Computed values

PBE gives CsAg3O2 in P-3m1 (+1.6% biaxial strain in the (0001) plane, other dimensions held) a mean nearest-neighbour (NN) spacing of 2.369 Å, a shortest Cs–neighbor distance in the first coordination shell of 3.780 Å and a largest Cs–ligand distance in the first coordination shell of 4.102 Å.
r2SCAN gives ZrTiV₂N₄ in #10 (+2.4% biaxial strain in the (001) plane, other dimensions held) (remark: doubtful) a mean nearest-neighbour (NN) spacing of 2.141 Å, a shortest Zr–neighbor distance in the first coordination shell of 2.224 Å and a largest Zr–ligand distance in the first coordination shell of 2.229 Å.
PBEsol predicts that InGa2AlO6 in Cm (+1.5% biaxial strain in the (010) plane, other dimensions held) has a mean nearest-neighbour (NN) spacing of 1.893 Å, a shortest O–neighbor distance in the first coordination shell of 1.827 Å and a largest O–ligand distance in the first coordination shell of 2.179 Å.
PBEsol predicts that InAl₅Sb₆ in #21 (+3.6% uniaxial strain along [100], other dimensions held) has a mean nearest-neighbour (NN) spacing of 2.715 Å, a shortest Al–neighbor distance in the first coordination shell of 2.700 Å and a largest Al–ligand distance in the first coordination shell of 2.718 Å.
PBEsol gives a sheet of InSbSTe2 a mean nearest-neighbour (NN) spacing of 2.826 Å, a distance between the outermost atomic planes of 6.744 Å, an a-axis length of 4.129 Å and an avg. NN distance at the In site (6 neighbors) of 2.960 Å.
r2SCAN gives Ta6GeSi in Pm-3 (+2% biaxial strain in the (001) plane, other dimensions held) a mean nearest-neighbour (NN) spacing of 2.653 Å, a shortest Ge–neighbor distance in the first coordination shell of 2.887 Å and a largest Ge–ligand distance in the first coordination shell of 2.924 Å.
PBEsol predicts that a sheet of NiCl2 has a mean nearest-neighbour (NN) spacing of 2.357 Å, a distance between the outermost atomic planes of 2.581 Å, an a-axis length of 3.415 Å and an avg. NN distance at the Cl site (3 neighbors) of 2.357 Å.
PBE predicts that 24R-SiC (+4.5% shear strain between [1-100] and [0001]) has a mean nearest-neighbour (NN) spacing of 1.885 Å, a shortest C–neighbor distance in the first coordination shell of 1.881 Å and a largest C–ligand distance in the first coordination shell of 1.915 Å.
PBEsol gives Li3AsO4 in Pmn21 (+2.4% uniaxial strain along [001], other dimensions held) a mean nearest-neighbour (NN) spacing of 1.816 Å, a shortest As–neighbor distance in the first coordination shell of 1.725 Å and a largest As–ligand distance in the first coordination shell of 1.727 Å.
PBEsol predicts that a sheet of InS (+1.5% uniaxial strain in its plane, at right angles to a shortest lattice vector) has a mean nearest-neighbour (NN) spacing of 2.516 Å, a distance between the outermost atomic planes of 5.132 Å, a shortest In–neighbor distance in the first coordination shell of 2.516 Å, a largest In–ligand distance in the first coordination shell of 2.771 Å and an in-plane lateral strain of -0.427 %.
PBE gives Zn₂InGaAl₂O₈ in #6 (on the lattice of Cd2InGaAl2O8) a mean nearest-neighbour (NN) spacing of 2.012 Å and an avg. NN distance at the Zn site (4 neighbors) of 2.058 Å.
PBEsol gives Ag2In2GeS6 in Cc (+1.12% shear strain between [010] and [001]) a mean nearest-neighbour (NN) spacing of 2.367 Å, a shortest Ge–neighbor distance in the first coordination shell of 2.203 Å and a largest Ge–ligand distance in the first coordination shell of 2.221 Å.
PBE gives HfSiO₄ in #115 (remark: doubtful) a mean nearest-neighbour (NN) spacing of 1.878 Å, a lattice parameter c of 5.629 Å and an avg. NN distance at the Si site (4 neighbors) of 1.814 Å.
PBE gives Pb4S3Se in Cmmm (+3% biaxial strain in the (001) plane, other dimensions held) a mean nearest-neighbour (NN) spacing of 3.066 Å, a shortest Se–neighbor distance in the first coordination shell of 3.120 Å and a largest Se–ligand distance in the first coordination shell of 3.149 Å.
PBEsol predicts that SbBiN₂O in #9 (+3.6% shear strain between [010] and [001]) has a mean nearest-neighbour (NN) spacing of 2.113 Å, a shortest N–neighbor distance in the first coordination shell of 2.098 Å and a largest N–ligand distance in the first coordination shell of 2.492 Å.
PBE gives AuCrO₂ in #166 (on the lattice of AgCrO2) a mean nearest-neighbour (NN) spacing of 2.036 Å and an avg. NN distance at the Au site (2 neighbors) of 2.130 Å.